{"compound": "Ag3AlS4", "space_group": "I-42m", "method": "MACE-MPA-0 (machine-learned potential)", "c44 [GPa]": 14.44, "Poisson's ratio (Hill)": 0.433}